Calculated properties

overlayer of NH2 on Si-terminated C54-phase TiSi2(111), cell cross-section 1.36 nm^2
functional: optB88-vdW//rev-vdW-DF2
remark: not checked against measurements; the surface itself rearranges; may be far too high, as forms that rebuild the surface were set aside
adsorbate formation energy averaged over the layer, 11.7 nm⁻², with chemical potentials set by NH3(g) and H2(g): -0.54 eV
adsorbate formation energy averaged over the layer, 13.2 nm⁻², with chemical potentials set by NH3(g) and H2(g): -0.47 eV
adsorbate formation energy averaged over the layer, 15.4 nm⁻², with chemical potentials set by NH3(g) and H2(g): -0.31 eV

H_i defect in amorphous In-Ga oxide, cation ratio In:Ga = 1:5, averaged over samples
functional: DD-PBE0 + transition-state theory with r²SCAN prefactors
remark: a learned potential made the glass; the activation energy is too high, to judge by measurements
common logarithm of the defect's diffusion coefficient in cm² s⁻¹, charge state +1, 100 °C: -20.0
common logarithm of the defect's diffusion coefficient in cm² s⁻¹, charge state +1, 200 °C: -16.0
common logarithm of the defect's diffusion coefficient in cm² s⁻¹, charge state +1, 300 °C: -13.4
common logarithm of the defect's diffusion coefficient in cm² s⁻¹, charge state +1, 400 °C: -11.6

gas-phase reaction ReBr5 → ReBr4 + Br
functional: a collision-limit estimate on ωB97M-V//PBE0-D3(BJ)
remark: not checked against measurements; a ground state's spin is unsure
log10 of an upper bound on the high-pressure rate constant in s⁻¹ at 200 °C: -1.8
log10 of an upper bound on the high-pressure rate constant in s⁻¹ at 300 °C: 1.5
log10 of an upper bound on the high-pressure rate constant in s⁻¹ at 400 °C: 3.8

bare (0001) face of ruthenium, reaction HfCp(NMe2)3 → C11H22HfN3* + H* (by C-H scission; HfCp(NMe2)3 = (cyclopentadienyl)tris(dimethylamido)hafnium) at a full inhibitor layer of butanal (bound by butanal → C4H7O* + ½ H2; 3.8 per nm²), lateral cell area 1.57 nm², under 10 Pa of gas
functional: transition-state theory on r²SCAN+rVV10
remark: not checked against measurements; an unconfirmed saddle; with estimated vibrations
Arrhenius activation energy of the surface reaction starting from the adsorbed state at 250 °C: 0.95 eV
log10 of the forward prefactor in s⁻¹ at 250 °C, with the adsorbed state as the initial state: 8.4
log10 of the forward rate constant from the adsorbed state (s⁻¹) at 250 °C: -0.8
log10 of the reaction probability per surface collision at 250 °C: -13.6

bare TiN(100), MoCl5 adsorbed on a full inhibitor layer of HCOOH (bound by HCOOH → CHO2* + ½ H2; 5.6 per nm²), 1.78 nm² cell
functional: optB88-vdW//r²SCAN+rVV10
remark: not checked against measurements; the adsorbed precursor is ionized, so this holds only at about one per cell
molecular ΔE_ads (negative for binding): -1.35 eV

single Ge-for-W substitution 3.1 Å under the terminating Si plane of tetragonal WSi2(112)
functional: rev-vdW-DF2
remark: metastable, as a structure with a displaced host atom lies lower
height of the germanium atom over the uppermost atoms of the pristine surface: -2.46 Å
distance of Ge from the ideal lattice position: 0.69 Å
Ge–Si NN distance: 2.59 Å
Ge–W NN distance: 2.78 Å
partial charge on Ge from Bader analysis: 0.00 e
maximum host-atom displacement Δr_max: 1.02 Å

H2O + SiH(SiH3)2(OSiH3) → Si(OH)(SiH3)2(OSiH3) + H2 (in water), solutes in molecular (undissociated) form, 1 M in pure water, implicit solvation only
functional: ωB97M-V/SMD//B3LYP-D4
remark: checked against only a few measurements
reaction free energy at 25 °C: -73.6 kJ mol⁻¹
electronic reaction energy: -61.5 kJ mol⁻¹

SiH3Cl_ad → SiH3_ad + Cl_ad on δ-Ni2Si (100) (Ni-terminated, axes b < a < c)
functional: harmonic transition-state theory on r²SCAN+rVV10//rev-vdW-DF2
remark: the same calculation in rev-vdW-DF2 missed its lab check on barriers; the barrier may be too low, as DFT didn't follow the whole path; it probably has a faster way to split
log10 of the forward rate constant in s⁻¹ at 200 °C: 6.4
log10 of the forward rate constant in s⁻¹ at 300 °C: 7.5
log10 of the forward rate constant in s⁻¹ at 400 °C: 8.3
common logarithm of the rate constant of the back reaction in s⁻¹ per site, at 300 °C and unit coverages: 1.6
log10 of the reaction probability per gas-surface collision at 300 °C: 0.0

single Cu atom inserted into the a-Si:H network at 10 at.% H, charge state -1, EF at midgap, averaged over the lowest-energy site of each cell
functional: HSE06 on r²SCAN geometries
remark: not checked against measurements; a learned potential made the glass; the glass settled further in some cells
formation energy with μ_Cu set to the energy of an isolated Cu atom: -2.72 eV

gas-phase dissociative electron attachment e⁻ + Ru(acac)(CO)2 → Ru(CO)2⁻ + acac, acac: acetylacetonato
functional: ωB97M-V//ωB97X-D3(BJ)
remark: not checked against measurements
0 K thermochemical threshold energy: 3.22 eV

gas-phase electron-impact dissociative ionization e + IrH(CO) → IrH⁺ + CO + 2e
functional: r²SCAN-D4//ωB97X-D3(BJ)
remark: not checked against measurements; includes a large, rough spin-orbit shift
0 K thermochemical threshold energy: 11.64 eV

a-SiO2 with an OH site density of 4.1 sites/nm², reaction O-H* + Ti(NMe2)4 → O-Ti(NMe2)3* + HNMe2 (Ti(NMe2)4 = tetrakis(dimethylamido)titanium), lateral cell area 1.45 nm², under 10 Pa of gas
functional: transition-state theory on ωB97M-V//r²SCAN+rVV10
remark: r2SCAN+rVV10 missed its lab check on sticking probabilities; a higher saddle may lie on the way; an unconfirmed saddle; one patch of a glass that a learned potential made; the saddle may be that of another motion; the slab has a lower form; with estimated vibrations
log10 of the net rate per site in s⁻¹ at 150 °C, ignoring competing reactions: 4.2
log10 of the net rate per site in s⁻¹ at 250 °C, ignoring competing reactions: 4.2
log10 of the net rate per site in s⁻¹ at 350 °C, ignoring competing reactions: 3.4
log10 of the net rate per site in s⁻¹ at 450 °C, ignoring competing reactions: 2.1

gaseous CoH(PF3)4, 10 Pa diluted in 100 Pa N2
functional: unimolecular rate theory on ωB97M(2)//PBE0-D3(BJ)
remark: the same calculation in ωB97M-V missed its lab check on main-group rates
log10 of the upper limit to the total single-step unimolecular decomposition rate in s⁻¹ at 100 °C: -12.8
log10 of the upper limit to the total single-step unimolecular decomposition rate in s⁻¹ at 200 °C: -5.7
log10 of the upper limit to the total single-step unimolecular decomposition rate in s⁻¹ at 300 °C: -1.1
log10 of the upper limit to the total single-step unimolecular decomposition rate in s⁻¹ at 400 °C: 2.1
temperature at which the upper bound on the total single-step unimolecular decomposition rate constant reaches 0.01 s⁻¹: 280 °C

transition state of the gas-phase abstraction Rh(C2H4)2(acac) + H → Rh(CH3C(O)CHC(CH2)O)(C2H4)2 + H2, doublet path; acac: acetylacetonate
functional: ωB97X-D3(BJ)
modulus of the imaginary frequency ω‡: 1484 cm^-1
sum of Hirshfeld charges on the atoms of the first reactant: 0.01 e
spin density summed over the first reactant's atoms: 0.55

Al3Ni in Pnma, interstitial Ni, in an open site, not as a dumbbell, lowest such form found
functional: RPBE + dilute-defect thermodynamics with r²SCAN vibrations
remark: not checked against measurements
log10 of the equilibrium defect site fraction (per lattice site) at 400 °C, on-stoichiometry: -7.9
log₁₀ of the thermal-equilibrium defect concentration per lattice site at 400 °C for an 0.2 at.% Al excess: -11.9
log₁₀ of the thermal-equilibrium defect concentration per lattice site at 400 °C for an 0.2 at.% Ni excess: -4.8

adsorbed Al(C2H5)Cl2 on Al/Ni-terminated NiAl(110)
functional: RPBE//rev-vdW-DF2
remark: the same calculation in rev-vdW-DF2 missed its lab check on binding energies
harmonic ΔG_ads at 200 °C, 10 Pa: 0.74 eV
harmonic ΔG_ads at 300 °C, 10 Pa: 1.01 eV
harmonic ΔG_ads at 400 °C, 10 Pa: 1.27 eV

gas-phase ligand exchange Ir(acac)(cod) + SiH2Cl2 → Ir(cod)Cl + SiH2ClOC(CH3)(CHC(CH3)(O)), acac: acetylacetonate, cod: 1,5-cyclooctadiene
functional: r²SCAN-D4//ωB97X-D3(BJ)
remark: not checked against measurements; the saddle lies below the separated products
enthalpy of the singlet transition state relative to the separated reactants at 298 K: 62.8 kJ mol⁻¹

gas-phase dissociative electron attachment e⁻ + SnMe3(vinyl) → SnMe3 + C2H3⁻
functional: ωB97M-V//ωB97X-D3(BJ)
remark: not checked against measurements
0 K thermochemical threshold energy: 2.61 eV

monoclinic (P21/c) Hf0.5Zr0.5O2 with Al on 3.12% of the cation sites and F on 1.56% of the anion sites, stress-free, one quasi-random Zr16Hf15AlO63F cell
functional: r²SCAN+rVV10
remark: not checked against measurements
E − E_Pca2_1: -36.7 meV per formula unit

HBr-treated ZnO(10-10) (wurtzite, bare before treatment, 4.5 molecules adsorbed per nm²), removal of one surface atom as ZnBr2(g), 1.34 nm^2 surface supercell
functional: HSE06//r²SCAN+rVV10
remark: not checked against measurements; an upper bound
removal energy of the most easily removed site found, with surface species providing any ligands: 2.63 eV

Ge(100)-(2×1), with one H on each dimer atom, reaction Ge2H6 → GeH2(GeH3)* + H*, 1.28 nm² cell, gas at 10 Pa
functional: transition-state theory on rev-vdW-DF2//r²SCAN+rVV10
remark: this method missed its lab check on sticking probabilities; with estimated vibrations
log10 of the forward rate constant from the adsorbed state (s⁻¹) at 250 °C: -2.5

gas-phase dissociative ionization e⁻ + ZrF4(NHMe2) → ZrF3(NHMe2)⁺ + F + 2 e⁻
functional: PBE0-D3(BJ)//ωB97X-D3(BJ)
remark: not checked against measurements
0 K thermochemical threshold energy: 12.24 eV

intermediate in the aqueous oxidation of the Si-Ge bond of SiH2(GeH3)-GeH3 (a cluster model of SiGe) by HO2⁻, 3 further explicit waters, etchant at 1 mol/L, multistep oxidation; at this point: adduct
functional: ωB97M-V/SMD//B3LYP-D4
Wiberg bond index of the Si–Ge bond to the leaving group: 0.91
net atomic charge of the silicon centre from intrinsic atomic orbitals: 0.61 e
IAO charge on the leaving Ge: 0.15 e
Wiberg bond order of the new Si–O bond: 0.42

zinc blende GaN with Mg on 25% of the cation sites and Ti on 25% of the cation sites, stress-free, one quasi-random Ga24Mg12Ti12N48 cell
functional: HSE06 on r²SCAN+rVV10 geometries
remark: not checked against measurements
E − Ewz: 57.5 meV per formula unit

free pair of neutral lithium and hafnium atoms, best candidate found for the electronic ground state
functional: scalar-relativistic r²SCAN
energy of the highest occupied orbital at an internuclear distance of 0.9 Å: -3.97 eV
energy of the highest occupied orbital at an internuclear distance of 1 Å: -3.93 eV
energy of the highest occupied orbital at an internuclear distance of 1.1 Å: -3.89 eV
energy of the highest occupied orbital at an internuclear distance of 1.2 Å: -3.84 eV
energy of the highest occupied orbital at an internuclear distance of 1.3 Å: -3.79 eV
energy of the highest occupied orbital at an internuclear distance of 1.4 Å: -3.71 eV

the reaction CH2CHCHCO* + O* → CHCHCHCO* + OH* on Rh(111)
functional: r²SCAN+rVV10//rev-vdW-DF2
remark: not checked against measurements; the slab's lower magnetic state isn't used
ΔE of reaction with adsorbates at infinite separation: 0.24 eV

WBr6 → WBr5 + Br (gas phase)
functional: r²SCAN-D4//ωB97X-D3(BJ)
remark: not checked against measurements
bond dissociation energy (BDE) at 0 K: 1.71 eV

dissociative electron ionisation of isolated NbF5(PH3) (products: NbF5, PH3⁺, 2 e⁻)
functional: r²SCAN-D4//ωB97X-D3(BJ)
remark: not checked against measurements
0 K thermochemical threshold energy: 10.14 eV

bare (-111) surface of monoclinic HfO2, surface O atom (bonded to 2 Hf, and to Si of the adsorbate; 0.1 Å above the adsorbate-free surface's top heavy atom) beside reacted SiMe3(NHSiMe3) (split into C3H9Si (on O) and C3H10NSi (on Hf)), surface concentration Γ = 0.76 nm⁻²
functional: r²SCAN on r²SCAN+rVV10 geometries
remark: other products may be lower
net Bader charge of the oxygen atom in the ground state: -1.50 e
final-state Bader charge of O, including the core-hole charge: -0.88 e

gaseous RuFCl2, name: dichlorofluororuthenium
functional: r²SCAN-D4//ωB97X-D3(BJ)
E_elec(S = 1/2) − E_elec(S = 3/2): 0.59 eV

amorphous In-Ga-Zn oxide (In:Ga:Zn = 4:1:1), O atom (neighbours Zn at 1.94 Å (which has 5 O), In at 2.04 Å (6 O), In at 2.05 Å (5 O); 3.16 Å from the defect) at an O vacancy (charge 0; the missing O was bonded to 3 In and 1 Zn; nearest metals In at 1.9 Å, In at 2.0 Å, In at 2.4 Å, Zn at 2.7 Å and Ga at 3.6 Å)
functional: r2SCAN
remark: such values missed their lab check; a learned potential made the glass; it may ionize in a larger cell
¹⁷O QCC (C_Q): 4.74 MHz
quadrupolar asymmetry: 0.07

BN in F-43m, Sb on B's site, charge +1, 1 unpaired electron, no free-carrier scattering, 1e20 defects/cm³
functional: HSE06 (partly with r²SCAN force constants) + T-matrix and Boltzmann transport
remark: the same calculation in r2SCAN missed its lab check on dopants that give free carriers; leaves out scattering by the defect's spin or reorientation; from a small supercell, whose images affect the defect strongly
LTC at 300 K with the defect modelled solely by its mass difference ΔM: 346 W m⁻¹ K⁻¹